DFT results

Q: What does DFT-PBEsol give for the (001) face of PtNiZn3 (C2/c, no. 15) (4.3 Å thick film)?
A: The work function is 4.69 eV.

Task: estimate the r2SCAN+rVV10 result for the (101) surface of Nb4CoAs (P4/mcc) (3.9 Å film).
Answer: work function 4.17 eV

Task: estimate the DFT-PBEsol result for a N-on-O substitution in a sheet of Sr2ZnO2I2 (sublattice concentration 1/8).
Answer: work function 5.57 eV

Q: What does DFT-PBEsol give for the (11-20) face of CoNiCu2 (R-3m, no. 166) (3.7 Å thick film)?
A: The work function is 4.59 eV.

Task: estimate the hybrid DFT (HSE06) result for the (100) face of RhCo2 (P4/nmm, no. 129) (5.2 Å thick film) (remark: doubtful).
Answer: work function 4.28 eV

Q: What does hybrid DFT (HSE06) give for a thin (10-10)-oriented layer of Hf6ZnSn2 (film thickness ~13 Å, plane indexed on the ordered lattice, Pb replacing the outermost Sn atoms)?
A: The work function is 4.01 eV.

Task: estimate the hybrid DFT (HSE06) result for the (11-20) face of Au2InSn (R3m, no. 160) (7.9 Å thick film).
Answer: work function 4.29 eV

Q: What does DFT (LDA) give for the (11-20) face of Ti2RhNiSb2 (R3m, no. 160) (8.4 Å thick film)?
A: The work function is 4.22 eV.

Task: estimate the BLYP result for the (100) face of TaRh2Zn (I4/mmm, no. 139) (10.2 Å thick film).
Answer: work function 4.32 eV

Q: What does hybrid DFT (HSE06) give for the (110) face of Zr4FeCu3 (P4/mmm, no. 123) (6.8 Å thick film) (remark: doubtful)?
A: The work function is 3.76 eV.

Task: estimate the DFT (LDA) result for the (001) face of Ag3Sn4 (C2/m, no. 12) (16.6 Å thick film).
Answer: work function 4.47 eV

Task: estimate the rev-vdW-DF2 result for the (100) face of TaNb2Ge2 (P4/mbm, no. 127) (10.2 Å thick film).
Answer: work function 4.50 eV

Task: estimate the r2SCAN+rVV10 result for the (010) face of HfPtSi2 (Pmn2_1, no. 31) (11.4 Å thick film).
Answer: work function 4.03 eV

Q: What does MS0 give for the (110) face of Hf2InB2 (Cmmm, no. 65) (9.1 Å thick film)?
A: The work function is 3.61 eV.

Q: What does r2SCAN+D3(BJ) give for the (100) face of V5Si (Cmmm, no. 65) (4.1 Å thick film)?
A: The work function is 4.60 eV.

Task: estimate the rVV10 result for a sheet of FeGeOSe (Pca21) (2 layers) (remark: not the ground state; doubtful: the cells may differ in a second way, such as a distortion that only some of them made, so their differences needn't come from the stated change).
Answer: work function 4.50 eV

Q: What does rVV10 give for a nanosheet of Hf4NbS10 (C2/m, no. 12) (2-layer-thick film)?
A: The work function is 5.57 eV.

Q: What does GAM give for the (100) face of Ag2ZnIn (I4/mmm, no. 139) (4.1 Å thick film) (remark: doubtful)?
A: The work function is 3.78 eV.

Task: estimate the DFT-PBEsol result for the (110) face of FeNiZn2 (P4/mmm, no. 123) (7.4 Å thick film).
Answer: work function 4.54 eV

Q: What does TASK give for the (110) face of WCr8 (I4/mmm, no. 139) (18.2 Å thick film)?
A: The work function is 4.43 eV.

Task: estimate the hybrid DFT (HSE06) result for the (11-20) face of Bi2AsS (R-3m, no. 166) (4.0 Å thick film).
Answer: work function 4.12 eV

Task: estimate the DFT (r2SCAN) result for the (0001) face of hafnium digermanide (P6_222, no. 180) (21.0 Å thick film).
Answer: work function 3.76 eV

Task: estimate the DFT-PBEsol result for the (110) surface of Fe5Co4Pd (P4/m) (9.0 Å film).
Answer: work function 4.19 eV

Task: estimate the HSE12s result for a thin (110)-oriented layer of Ba3Zn2Ge4 (film thickness ~8 Å, plane indexed on the ordered lattice, Mg replacing the outermost Zn atoms).
Answer: work function 2.76 eV

Q: What does HSE12s give for the (100) face of MgNiSn2 (Cmmm, no. 65) (11.5 Å thick film)?
A: The work function is 4.20 eV.

Task: estimate the DFT-PBEsol result for the (001) face of LaCoGe2 (Cmcm, no. 63) (12.6 Å thick film).
Answer: work function 3.90 eV

Task: estimate the r2SCAN+D3(BJ) result for the (100) face of GeSiC (I-4m2, no. 119) (5.0 Å thick film).
Answer: work function 5.10 eV

Q: What does DFT (r2SCAN) give for the (110) face of RhNi4 (I4/mmm, no. 139) (3.6 Å thick film)?
A: The work function is 4.94 eV.

Task: estimate the HSE12 result for the (100) face of Pt5Ag6 (C2/m, no. 12) (9.1 Å thick film) (remark: doubtful).
Answer: work function 5.23 eV

Task: estimate the DFT-PBEsol result for the (001) face of Ta3Au2 (I4/mmm, no. 139) (15.2 Å thick film).
Answer: work function 5.00 eV

Q: What does hybrid DFT (HSE06) give for the (100) face of Ti5Au2Al (I4/mmm, no. 139) (4.0 Å thick film)?
A: The work function is 3.85 eV.

Task: estimate the DFT (r2SCAN) result for the (100) face of SrMgTiPt2 (I-4m2, no. 119) (6.4 Å thick film).
Answer: work function 3.45 eV